Simulation summary

| compound | symmetry | method | calculated least direct gap [eV] | calculated band gap with spin-orbit coupling [eV] |
|---|---|---|---|---|
| PtGe₂O₆ | No. 14 | HSE06 hybrid DFT | 3.31 | 3.26 |